With DFT (r2SCAN), we obtain for CuP3O8 (space group C2/m) a DOS effective mass m_d* of the conduction band of 0.67 mₑ, an effective density of states in the conduction band at 300 K of 1.4e+19 per cm³, a gap to the next-higher conduction band of 1.73 eV, a hole eff. mass of 18 mₑ, a valence band DOS mass of 21 mₑ and a valence band effective density of states N_v at 300 K of 2.5e+21 per cm³.